DFT results

When the etch step (*Ge)3GeBr + HCl(g) → (*Ge)2GeBrCl + *GeH (HCl breaking the Ge-Ge back bond) on Ge(111) terminated with one Br per outermost Ge atom (lateral cell area of 1.25 nm²) is calculated with transition-state theory on rev-vdW-DF2//r2SCAN+rVV10 (remark: r2SCAN+rVV10 missed its lab check on barriers), the lg(r/s⁻¹) per free surface site at 25 °C, starting from the gas at a pressure of 1 Torr is -47.4, the lg(r/s⁻¹) per free surface site at 250 °C, starting from the gas at a pressure of 1 Torr is -26.0, the lg(r/s⁻¹) per free surface site at 600 °C, starting from the gas at a pressure of 1 Torr is -14.5, the log10 k (k in s⁻¹) at 25 °C, starting from the adsorbed state is -41.2 and the log10 k (k in s⁻¹) at 250 °C, starting from the adsorbed state is -18.9.
When the reaction Sn-O-H* + GaMe3 → Sn-O-GaMe2* + CH4 (next cycle's ligand exchange; following O-H* + SnCl4 → O-SnCl3* + HCl and then O-SnCl3* + H2O → O-SnCl2(OH)* + HCl and then O-SnCl2(OH)* + H2O → O-SnCl(OH)2* + HCl and then O-SnCl(OH)2* + H2O → O-Sn(OH)3* + HCl; the grafted Sn is bonded to one O and one OH of the surface) on α-cristobalite SiO2(101) with 4.9 single silanols per nm² (1.63 nm² cell) is calculated with transition-state theory on HSE06-D3(BJ)//r2SCAN+rVV10 (remark: r2SCAN+rVV10 missed its lab check on barriers; the starting surface has a lower form), the lg(r/s⁻¹) per vacant site for reaction from the gas phase at 100 °C and 1 Torr is 2.4, the lg(r/s⁻¹) per vacant site for reaction from the gas phase at 200 °C and 1 Torr is 2.0, the lg(r/s⁻¹) per vacant site for reaction from the gas phase at 300 °C and 1 Torr is 1.7, the lg(r/s⁻¹) per vacant site for reaction from the gas phase at 400 °C and 1 Torr is 1.6, the log10 k for the surface reaction of the adsorbed reactant (k in s⁻¹, 100 °C) is 2.4 and the log10 k for the surface reaction of the adsorbed reactant (k in s⁻¹, 200 °C) is 4.5.
When the etch step (*Si)2(*SiI)SiI + H2O(g) → (*Si)2SiI(OH) + *SiHI (H2O breaking the Si-Si dimer bond) on Si(100)-2×1 with the dangling bond of every dimer atom saturated by one I (periodic slab with a lateral area of 1.18 nm²) is calculated with transition-state theory on rev-vdW-DF2//r2SCAN+rVV10 (remark: r2SCAN+rVV10 missed its lab check on barriers; a higher saddle may lie on the way; a lower path may exist; includes the strain of a crowded layer), the log10 of the rate of passage through the TS in s⁻¹ per free site from the gas-phase reactant at 1 Torr and 25 °C is -30.3, the log10 of the rate of passage through the TS in s⁻¹ per free site from the gas-phase reactant at 1 Torr and 250 °C is -16.3, the log10 of the rate of passage through the TS in s⁻¹ per free site from the gas-phase reactant at 1 Torr and 600 °C is -8.7 and the log₁₀ of the surface reaction rate constant k (s⁻¹) from the adsorbed state at 25 °C is -24.0.
We ran transition-state theory on rev-vdW-DF2//r2SCAN+rVV10 on the etch step (*N)3SiF + HF(g) → (*N)2SiF2 + *NH (HF breaking the Si-N back bond, with a neighbouring group of the surface as the proton's relay) on NH2/NH-terminated β-Si3N4(10-10) (4.5 NH2/nm², 4.5 NH/nm²) (periodic slab with a lateral area of 1.32 nm²) (remark: r2SCAN+rVV10 missed its lab check on barriers) and found that its log10 of the rate of passage through the TS in s⁻¹ per free site from the gas-phase reactant at 1 Torr and 250 °C is -7.7, its log10 of the rate of passage through the TS in s⁻¹ per free site from the gas-phase reactant at 1 Torr and 600 °C is -3.5, its log₁₀ of the surface reaction rate constant k (s⁻¹) from the adsorbed state at 25 °C is -20.5, its log₁₀ of the surface reaction rate constant k (s⁻¹) from the adsorbed state at 250 °C is -6.3 and its log₁₀ of the surface reaction rate constant k (s⁻¹) from the adsorbed state at 600 °C is 1.3.
When the ligand transfer F* + SiF2Cl2 → Cl* + SiF3Cl, which hands Cl to a top Hf atom (originally bonded to 5 F and 3 O) on fluorinated (-111) surface of monoclinic HfO2 with 18.3 F atoms per nm² (lateral cell area of 1.31 nm²) is calculated with transition-state theory on HSE06-D3(BJ)//r2SCAN+rVV10 (remark: r2SCAN+rVV10 missed its lab check on barriers; the barrier may be largely the molecule's release from another site; the products lie above the transition state; the starting site has a lower form; the surface is metastable, as it has a lower form), the lg(r/s⁻¹) per free surface site at 150 °C, starting from the gas at a pressure of 1 Torr is -7.0, the lg(r/s⁻¹) per free surface site at 250 °C, starting from the gas at a pressure of 1 Torr is -5.7, the lg(r/s⁻¹) per free surface site at 350 °C, starting from the gas at a pressure of 1 Torr is -4.8, the log10 k (k in s⁻¹) at 150 °C, starting from the adsorbed state is -1.5, the log10 k (k in s⁻¹) at 250 °C, starting from the adsorbed state is 1.0 and the log10 k (k in s⁻¹) at 350 °C, starting from the adsorbed state is 2.7.
We ran transition-state theory on HSE06-D3(BJ)//r2SCAN+rVV10 on the reaction Al(CH3)3(g) → Al(CH3)2* + CH3* (dissociative adsorption) at the two atoms of one dimer (bare As and bare As) on clean InAs(001)-β2(2×4) (the dimer is a top one, 2.96 nm² cell) (remark: r2SCAN+rVV10 missed its lab check on barriers) and found that its log rate (base 10, s⁻¹ per free site) with the gas at 1 Torr as the initial state, at 400 °C is -2.9, its log rate (base 10, s⁻¹ per free site) with the gas at 1 Torr as the initial state, at 550 °C is -2.3, its log rate (base 10, s⁻¹ per free site) with the gas at 1 Torr as the initial state, at 700 °C is -1.8, its log10 k (s⁻¹) for barrier crossing from the adsorbed state, 400 °C is 1.8, its log10 k (s⁻¹) for barrier crossing from the adsorbed state, 550 °C is 3.8 and its log10 k (s⁻¹) for barrier crossing from the adsorbed state, 700 °C is 5.3.
When the etch step (*C)3Si• + PF5(g) → (*C)3SiF + PF4(g) (the dangling bond taking F from PF5) on (0001)-oriented 4H-SiC in which every outermost silicon atom carries one hydrogen atom (periodic slab with a lateral area of 0.98 nm²) is calculated with transition-state theory on r2SCAN+rVV10 (remark: this method missed its lab check on barriers; on the hexagonally stacked one of this polytype's two terraces; semilocal DFT tends to lower or remove radicals' barriers), the log10 of the rate of passage through the TS in s⁻¹ per free site from the gas-phase reactant at 1 Torr and 25 °C is -6.1, the log10 of the rate of passage through the TS in s⁻¹ per free site from the gas-phase reactant at 1 Torr and 250 °C is -2.4, the log10 of the rate of passage through the TS in s⁻¹ per free site from the gas-phase reactant at 1 Torr and 600 °C is -0.1, the log₁₀ of the surface reaction rate constant k (s⁻¹) from the adsorbed state at 25 °C is 1.4 and the log₁₀ of the surface reaction rate constant k (s⁻¹) from the adsorbed state at 250 °C is 6.3.
We ran transition-state theory on r2SCAN+rVV10 on the reaction N-AlH2(NEtMe2)* + NH3 → N-AlH(NH2)(NEtMe2)* + H2 (co-reactant's ligand exchange; following N-H* + AlH3(NEtMe2) → N-AlH2(NEtMe2)* + H2; the grafted Al is bonded to one N and two NH2 of the surface) on NH2/H-terminated AlN(10-10) (one NH2 per surface Al, one H per surface N) (periodic cell with a 0.93 nm² cross section) (remark: this method missed its lab check on barriers; a ligand had already left the adsorbed group, unlike in the equation; the reference surface relaxed to a lower form; the starting fragment isn't quite the equation's) and found that its lg(r/s⁻¹) per vacant site for reaction from the gas phase at 100 °C and 1 Torr is -2.2, its lg(r/s⁻¹) per vacant site for reaction from the gas phase at 200 °C and 1 Torr is -1.5, its lg(r/s⁻¹) per vacant site for reaction from the gas phase at 300 °C and 1 Torr is -1.0, its lg(r/s⁻¹) per vacant site for reaction from the gas phase at 400 °C and 1 Torr is -0.6, its log10 k for the surface reaction of the adsorbed reactant (k in s⁻¹, 100 °C) is 3.5 and its log10 k for the surface reaction of the adsorbed reactant (k in s⁻¹, 200 °C) is 5.3.